BaPt3O6 (space group Cmmm) | LAK (remark: doubtful: it includes the strain energy of another functional's geometry) | energy of formation -1.2 eV per atom
BaGa$_{2}$Si$_{2}$O$_{8}$ (space group P$\bar{3}$, #147) | DFT-PBEsol | energy of formation -2.6 eV per atom